DFT results

Compound; Case; Method; Remark; Result
gaseous HBr; -; PBE0-D3(BJ); -; "molecular dipole 0.82 D; ε_HOMO -8.75 eV; computed frontier orbital energy gap 8.07 eV; ZPE 15.9 kJ/mol; standard absolute entropy, 298 K 199 J/(mol K)"
gas-phase reaction BiH2(nPr) → BiH2 + nPr; -; a collision-limit estimate on ωB97M(2)//PBE0-D3(BJ); not checked against measurements; "log10(k∞,max/s⁻¹) at 200 °C -3.1; log10(k∞,max/s⁻¹) at 300 °C 0.8; log10(k∞,max/s⁻¹) at 400 °C 3.4"
8-cation-layer unsupported (100) slab of anatase TiO2 (space group I41/amd); 2×1 slab, coverage of 4 HF per 72 Å² on each face; one-shot HSE06 on r2SCAN+rVV10 orbitals and geometries; "not checked against measurements; sensitive to the arrangement of H; one-shot gaps come out too wide in this compound; the k-mesh can miss a band edge"; EA (bulk band edge, mean of both faces) 4.67 eV
reaction of surface-bound MoNI3 with one hydrogen adatom that leaves MoNI2 and HI adsorbed on the Mo/N-terminated (001) face of beta-phase Mo2N; -; harmonic transition-state theory on optB88-vdW//rev-vdW-DF2; "the same calculation in rev-vdW-DF2 missed its lab check on barriers; the program warned about an electronic state; the barrier may be far too high, as the path may not begin at the reactant's lowest pose; no saddle, and the path may rise further"; "common logarithm of the rate constant of the forward reaction in s⁻¹ per site, at 200 °C and unit coverages -20.8; common logarithm of the rate constant of the forward reaction in s⁻¹ per site, at 300 °C and unit coverages -15.2; common logarithm of the rate constant of the forward reaction in s⁻¹ per site, at 400 °C and unit coverages -11.2; log10 k_b (s⁻¹ per site, unit coverages) at 300 °C 0.9"